ordered In0.5Ga0.5S0.5Te0.5 (space group R3m, no. 160), two-dimensional structure, 1 layer by HSE06+D3 → cleaving energy 0.20 J m-2
MnSeTe (space group P3m1, no. 156), two-dimensional structure, 3 layers by rVV10 (remark: doubtful) → vacuum work function 4.70 eV
Cd4FeOSe4 (space group I-4, no. 82), neutral cadmium monovacancy, 30-atom cell, from the pure elements by r2SCAN → ΔEf 1.73 eV
Mg5Au4Ge (space group P4/mmm), (101) surface, 9.5 Å film by PBEsol (remark: doubtful) → DOS near EF (about ±0.2 eV) 0.321 states/eV per atom
H4PtSr (space group Immm, no. 71), neutral copper interstitial defect, 36-atom cell by r2SCAN (remark: doubtful) → total spin moment per cell 0.175 μ_B, highest spin moment of any atom 0.013 μ_B
BrCl4InK4 (space group Cm, no. 8) by r2SCAN (remark: doubtful) → average electron effective mass 0.65 m_0
CdInLiSe3 (space group Cm, no. 8), (010) surface, 8.4 Å film by r2SCAN → ionization potential (IP) 6.19 eV
O4WZn (space group P2/c, no. 13), iron substitutional on zinc, 1 in 4 by r2SCAN+rVV10 → total spin moment per cell 4 μ_B, highest spin moment of any atom 3.535 μ_B
K3HWOS4 (space group Pmn21), Se substituting for S (site 2 of 3), 1 in 16 by HSE06 → substitutional energy 0.30 eV
AuCsSSe2 (space group C2/c, no. 15), (001) surface, 3.5 Å film by LDA → electron affinity χ 3.04 eV
AgBi2Se3Cl (space group P21/m), (010) surface, 8.2 Å film by r2SCAN → ionization potential (IP) 5.29 eV
NbS8V2W (space group P3m1, no. 156), tantalum substitutional on niobium, 1 in 4 by r2SCAN+D3(BJ) → DOS near EF (about ±0.4 eV) 0.255 states/eV per atom, spin polarization P close to the Fermi level -39.42 %, total spin moment per cell 10.73 μ_B, highest spin moment of any atom 0.976 μ_B